Simulation summary

- ZnAl2P2S (space group Pmn21): DFT (r2SCAN) enthalpy of formation -0.83 eV atom⁻¹
- Cu2SiS3 (space group C2): hybrid DFT (HSE06) enthalpy of formation -0.54 eV atom⁻¹
- TlSiTe2 (space group I-42m): r2SCAN+rVV10 enthalpy of formation -0.16 eV atom⁻¹
- half-Heusler HfIrBi (space group F-43m): DFT (r2SCAN) enthalpy of formation -0.71 eV atom⁻¹
- Zr6Al2N (space group Fm-3m): DFT (r2SCAN) enthalpy of formation -0.64 eV atom⁻¹
- KTi2CO2 (space group P63/mmc): DFT (r2SCAN) enthalpy of formation -2.11 eV atom⁻¹
- Hf3Ni2Si (space group Cmcm): DFT (r2SCAN) enthalpy of formation -0.61 eV atom⁻¹
- Sc3GeN3 (space group P21/m): DFT (r2SCAN) enthalpy of formation -1.62 eV atom⁻¹
- CoIr3Ga2Al2 (space group Pn-3m): DFT (r2SCAN) enthalpy of formation -0.64 eV atom⁻¹
- CsIr2Si2 (space group I4/mmm): r2SCAN+rVV10 enthalpy of formation -0.47 eV atom⁻¹
- Sr2Ca2Ru2O9 (space group P321): hybrid DFT (HSE06) enthalpy of formation -2.12 eV atom⁻¹
- BaAg23CdNi7F48 (space group P-1): r2SCAN+U enthalpy of formation -1.66 eV atom⁻¹
- CsAc3Sb2S2 (space group R-3m): r2SCAN+rVV10 enthalpy of formation -1.82 eV atom⁻¹
- W4Sb(N2)(N3)23 (space group P1): HSE06+D3 enthalpy of formation 0.69 eV atom⁻¹
- V2W4O17 (space group P-1): DFT (r2SCAN) enthalpy of formation -2.33 eV atom⁻¹
- SrCa3Hf4O12 (space group Pmc21): DFT (r2SCAN) enthalpy of formation -3.65 eV atom⁻¹
- SrSn3O7 (space group P-1): DFT (r2SCAN) enthalpy of formation -2.02 eV atom⁻¹
- Lu2Cu3O7 (space group Pnnm): DFT (r2SCAN) enthalpy of formation -1.97 eV atom⁻¹
- Ca4Bi4WO13 (space group P4/m): r2SCAN+rVV10 enthalpy of formation -2.19 eV atom⁻¹
- Ni5GaAs (space group P4/mmm): DFT (r2SCAN) enthalpy of formation -0.28 eV atom⁻¹
- α-Tb2S3: DFT (r2SCAN) enthalpy of formation -2.41 eV atom⁻¹
- ThPt3Be2 (space group P6/mmm): DFT (PBEsol) enthalpy of formation -0.94 eV atom⁻¹
- ZnSbTe (space group Pnma): DFT (r2SCAN) enthalpy of formation -0.15 eV atom⁻¹
- Sr3P2 (space group Ia-3): DFT (r2SCAN) enthalpy of formation -1.25 eV atom⁻¹ [experiment: Sr3P2 (phase not stated): formation enthalpy = -1.32 eV/atom (298 K)]